Calculated properties

Calculations on Ag2SbPS6 (space group Cm) with PET-MAD-S 1.6 (machine-learned potential) (remark: doubtful: the cell and its end members may not have kept one structure) yield an alloy formation enthalpy from the C2/m parent compounds AgPS3 and AgSbS3 of 8.549 meV/atom.